Computed values

- orthorhombic NiPdGeSi (Pmn2₁, No. 31), (100) face, t_film = 5.2 Å: PBEsol (remark: doubtful) density of states within about 0.2 eV of the Fermi energy 0.429 states/eV per atom